## protonolysis reaction SiCl3NH2(g) + NH3(g) → SiCl2(NH2)2(g) + HCl(g)
CCSD(T)//ωB97X-D3(BJ) results
remark: the same calculation in ωB97M-V missed its lab check on activation energies
singlet TS enthalpy relative to isolated reactants (T = 298 K): 37.0 kJ mol⁻¹

## the gas-phase ligand exchange Mo((CH3)3CN)2Cl2 + Si2H6 → MoH((CH3)3CN)2Cl + SiH3SiH2Cl
PBE0-D3(BJ)//ωB97X-D3(BJ) results
remark: not checked against measurements
singlet TS enthalpy relative to isolated reactants (T = 298 K): 70.0 kJ mol⁻¹

## gas-phase reaction CoCp2 + SiCl(OSiH3)3 → CoCpCl + Si(OSiH3)3(cyclo[CHCHCHCHCH]), second reactant: a molecular model of a chloride; surface modeled: silica
r2SCAN-D4//ωB97X-D3(BJ) results
remark: not checked against measurements
quartet-path enthalpy barrier at 298 K measured from the separated reactants: 159.6 kJ mol⁻¹

## vapor-phase oxidative addition (OA) step RhCl3 + H2S → RhH(SH)Cl3
ωB97M-V//ωB97X-D3(BJ) results
remark: this method missed its lab check on activation energies; a ground state's spin is unsure
Δ‡H at 298 K (triplet PES, referenced to separated reactants): 31.6 kJ mol⁻¹

## protonolysis reaction Ta(NH2)2F3(g) + NH3(g) → Ta(NH2)3F2(g) + HF(g)
PW6B95-D3(BJ)//ωB97X-D3(BJ) results
remark: the same calculation in ωB97M-V missed its lab check on activation energies; the saddle lies below the separated products
singlet TS enthalpy relative to isolated reactants (T = 298 K): 58.3 kJ mol⁻¹

## addition channel of the gas-phase MoOCl4 + H2S reaction leading to Mo(OH)(SH)Cl4
PBE0-D3(BJ)//ωB97X-D3(BJ) results
remark: not checked against measurements
singlet TS enthalpy relative to isolated reactants (T = 298 K): 109.5 kJ mol⁻¹

## protonolysis reaction SiI(OCH3)3(g) + HI(g) → SiI2(OCH3)2(g) + CH3OH(g)
PBE0-D3(BJ)//ωB97X-D3(BJ) results
remark: the same calculation in ωB97M-V missed its lab check on activation energies
singlet TS enthalpy relative to isolated reactants (T = 298 K): 69.2 kJ mol⁻¹

## the gas-phase oxidative addition IrH(PF3)3 + CH3OH → IrH2(CH3O)(PF3)3
ωB97M-V//ωB97X-D3(BJ) results
remark: this method missed its lab check on activation energies; the saddle lies below the product; strong spin-orbit coupling is left out
singlet TS enthalpy relative to isolated reactants (T = 298 K): 88.4 kJ mol⁻¹

## addition channel of the gas-phase MoO2Cl2 + HBr reaction leading to MoO(OH)BrCl2
r2SCAN-D4//ωB97X-D3(BJ) results
remark: not checked against measurements
singlet TS enthalpy relative to isolated reactants (T = 298 K): 39.8 kJ mol⁻¹

## protonolysis reaction Ta(NH2)3I2(g) + NH3(g) → Ta(NH2)4I(g) + HI(g)
PW6B95-D3(BJ)//ωB97X-D3(BJ) results
remark: the same calculation in ωB97M-V missed its lab check on activation energies; the saddle lies below the separated products
singlet TS enthalpy relative to isolated reactants (T = 298 K): 32.8 kJ mol⁻¹

## the gas-phase oxidative addition Rh(acac) + HF → RhH(acac)F, acac: acetylacetonate
PW6B95-D3(BJ)//ωB97X-D3(BJ) results
remark: the same calculation in ωB97M-V missed its lab check on activation energies; a ground state's spin is unsure
singlet TS enthalpy relative to isolated reactants (T = 298 K): -7.5 kJ mol⁻¹

## the gas-phase ligand exchange RuH(O)F3 + BH3 → RuH2(O)F2 + BH2F
CCSD(T)//ωB97X-D3(BJ) results
remark: not checked against measurements; a species has a lower, rearranged form; its basis overbinds saddles with such heavy atoms, so the barrier is probably too low
singlet TS enthalpy relative to isolated reactants (T = 298 K): -13.3 kJ mol⁻¹

## protonolysis reaction Mo(CH3O)2F4(g) + CH3OH(g) → Mo(CH3O)3F3(g) + HF(g)
r2SCAN-D4//ωB97X-D3(BJ) results
remark: the same calculation in ωB97M-V missed its lab check on activation energies
singlet TS enthalpy relative to isolated reactants (T = 298 K): 28.9 kJ mol⁻¹

## protonolysis reaction SiH(CH3)2(OCH3)(g) + CH3OH(g) → SiH(CH3)(OCH3)2(g) + CH4(g)
PBE0-D3(BJ)//ωB97X-D3(BJ) results
remark: the same calculation in ωB97M-V missed its lab check on activation energies
singlet TS enthalpy relative to isolated reactants (T = 298 K): 145.7 kJ mol⁻¹

## gas-phase protolysis NiCp2 + CH3SH → Ni(CH3S)Cp + CpH
ωB97M-V//ωB97X-D3(BJ) results
remark: this method missed its lab check on activation energies
Δ‡H at 298 K (triplet PES, referenced to separated reactants): 75.2 kJ mol⁻¹

## protonolysis reaction In(CH3)F2(g) + HF(g) → InF3(g) + CH4(g)
r2SCAN-D4//ωB97X-D3(BJ) results
remark: the same calculation in ωB97M-V missed its lab check on activation energies
singlet TS enthalpy relative to isolated reactants (T = 298 K): 38.1 kJ mol⁻¹